Formula & Symmetry & System & Method & Remark & Electron affinity (EA) [eV] \\
\hline
K$_{3}$Ta$_{2}$S$_{11}$ (001) surface & C2/c & top layer KS (out of KS$_{2}$), then S (out of KS$_{2}$), K, 2 S, KS, Ta$_{2}$S$_{2}$, 2 S, 4 S, 2 S, Ta$_{2}$S$_{2}$, KS, 2 S, K, KS$_{2}$, KS$_{2}$ and K, from the bulk band edges & r2SCAN+rVV10 & - & 3.07 \\
Mo$_{3}$Se$_{4}$S$_{2}$ (0001) surface & P3m1 & top layer Se, then Mo, Se and S, from the bulk band edges & r2SCAN+rVV10 & - & 4.83 \\
C$_{16}$H$_{12}$N$_{2}$O$_{5}$Pb (021) surface & C2/c & top layer H (out of PbOH$_{2}$), then H (out of CH), CH (out of C$_{2}$H$_{4}$), C (out of C$_{2}$O), half a plane of C, CH, H, CO (out of C$_{2}$O), CH$_{3}$ (out of C$_{2}$H$_{4}$), C, CH, C (out of CH), C$_{2}$N, PbOH (out of PbOH$_{2}$) and N, from the bulk band edges & r2SCAN+rVV10 & - & 2.65 \\
Ca$_{4}$PdO$_{6}$ (11$\bar{2}$0) surface & R$\bar{3}$c & top layer Ca$_{2}$O$_{2}$, then Ca, from the bulk band edges & HSE & - & 1.66 \\
chalcopyrite CuFeS$_{2}$ (101) surface & - & top layer half a plane of S, then Fe, S and Cu, from the bulk band edges & HSE & - & 5.21 \\
ScF$_{3}$ (21$\bar{3}$0) surface & P6/mmm & top layer half a plane of ScF, then F, from the bulk band edges & HSE & - & 2.94 \\
ZnSnSbAs (110) surface & Cc & top layer half a plane of Sb, then Zn, from the bulk band edges & HSE & - & 4.02 \\
NaTmS$_{2}$ (10$\bar{1}$1) surface & R$\bar{3}$m & top layer half a plane of Na, then S, from the bulk band edges & r²SCAN & 4f levels left out & 2.65 \\
InSiO3 & P-31m & (10-10) surface, ending in 2 O over Si, from the bulk band edges & r²SCAN & - & 4.21 \\
AgMg$_{2}$AlS$_{4}$ (001) surface & I$\bar{4}$2m & top layer half a plane of Mg, then 2 S, from the bulk band edges & r²SCAN & - & 4.31 \\
Bi2SiO5 & Cmc21 & (110) surface, ending in Bi over O, from the bulk band edges & HSE & - & 1.51 \\
ZnMoO4 & P-1 & (010) surface, ending in O over 2 O and Mo, from the bulk band edges & r²SCAN & - & 4.89 \\
SrV3O7 & Pmmn & (011) surface, ending in 2 O over Sr, from the bulk band edges & r2SCAN+U & - & 2.40 \\
Co$_{2}$IrO$_{6}$ (110) surface & P4$_{2}$/mnm & top layer O (out of 3 O), then 2 O (out of 3 O) and Co$_{4}$Ir$_{2}$O$_{6}$, from the bulk band edges & r2SCAN+U & - & 6.56 \\
Cu(OH)F (100) surface & P2$_{1}$/c & top layer H, then F, from the bulk band edges & HSE & - & 2.67 \\
olivine-type LiScSiO$_{4}$ (100) surface & - & top layer Sc, then 2 O, from the bulk band edges & r²SCAN & - & -0.43 \\
Gd$_{5}$V$_{2}$O$_{12}$ (100) surface & C2 & top layer 2 Gd, then 4 O, from the bulk band edges & HSE & - & 1.19 \\
Ba$_{3}$(BO$_{3}$)P (10$\bar{1}$0) surface & P6$_{3}$/mmc & top layer 2 O, then Ba$_{2}$B, from the bulk band edges & r²SCAN & - & 0.57 \\
CaAgSb & Pnma & (101) surface, ending in Sb over Ca, from the bulk band edges & HSE & - & 2.72 \\
Fe$_{2}$GeO$_{5}$ (001) surface & P$\bar{1}$ & top layer 2 O, then Fe and O, from the bulk band edges & HSE & - & 4.94 \\
PtAsP (210) surface & P2$_{1}$3 & top layer As, then half a plane of Pt and P, from the bulk band edges & r²SCAN & - & 4.42 \\
Cu$_{2}$SiTe$_{3}$ (021) surface & Cc & top layer half a plane of Te, then Cu, Te and Cu, from the bulk band edges & HSE & - & 4.36 \\
La$_{3}$CuO$_{6}$ (110) surface & P2/m & top layer O, then O and LaO, from the bulk band edges & r²SCAN & - & 4.43 \\
elpasolite Cs$_{2}$NaYCl$_{6}$ (110) surface & - & top layer half a plane of Cl, then Cs$_{2}$NaYCl$_{2}$, from the bulk band edges & HSE & - & 1.79 \\